First-principles data

[r²SCAN+rVV10] Ti3Zr2 [Cm]: density of states within about 0.4 eV of the Fermi energy = 1.093 states/eV per atom